Calculated properties

We ran r2SCAN+rVV10 on rhombohedral Ge$_{5}$Te$_{6}$ (R$\bar{3}$m, No. 166) and found that its rise in the lattice thermal conductivity in r2SCAN at 300 K with one isotope of each element is 1.2 %.